| Crystal | Case | Theory | Remark | ¹⁷O quadrupole coupling C_Q (eQV_zz/h) [MHz] |
|---|---|---|---|---|
| amorphous InGaZnO4 cooled from the melt at 3 K/ps | O atom (bonded to 2 In, 1 Ga and 1 Zn; 2.53 Å from the defect) at interstitial H (charge -1; as H on metal; nearest metals Zn at 1.8 Å, In at 1.9 Å, Zn at 2.5 Å, In at 3.4 Å and Zn at 3.5 Å) | HSE06 on r2SCAN geometries | such values missed their lab check; a learned potential made the glass; usually not the lowest form at this charge; includes a lasting rearrangement of the glass | 2.58 |